Simulation summary

At the Boltzmann transport in two models of scattering (r2SCAN's bands fitted to HSE06's, with spin-orbit coupling) level, BiSb3Te6 [R3m] (temperature: 600, bands: hse06, doping: 19) shows a two-signed Seebeck coefficient at 600 K of -46 μV K⁻¹.

At the Boltzmann transport in two models of scattering (r2SCAN's bands fitted to HSE06's, with spin-orbit coupling) level, ScInSe<sub>2</sub> [R-3m] (temperature: 600, bands: hse06, doping: 19) shows a two-signed Seebeck coefficient at 600 K of -34 μV K⁻¹.

According to Boltzmann transport in two models of scattering (r2SCAN's bands fitted to HSE06's, with spin-orbit coupling), kochkarite (PbBi<sub>4</sub>Te<sub>7</sub>) (temperature: 600, bands: hse06, doping: 20) has a two-signed Seebeck coefficient at 600 K of 0.0 μV K⁻¹.